Computed values

## Si³⁺–O–Si⁴⁺ pathway for Si migration in model D of the Si(110)–SiO₂ interface (across 28, θ(Si–O–Si) = 158°)
HSE06 (CP2K, on relaxed structures) results
reaction energy ΔE for the diffusion step: 0.08 eV